First-principles data

ordered Hf0.5Zr0.5O2 in Cmmm, point defect Rh_Zr by DD-RSH-CAM (remark: this charge state isn't settled) => distance from the Rh atom to its nearest neighbour, O (charge -1) 2.07 Å, displacement of the Rh atom from the lattice site (charge -1) 0.00 Å, distance from the Rh atom to its nearest neighbour, O (charge -2) 2.12 Å, displacement of the Rh atom from the lattice site (charge -2) 0.00 Å, distance from the Rh atom to its nearest neighbour, O (charge -3) 2.25 Å, displacement of the Rh atom from the lattice site (charge -3) 0.00 Å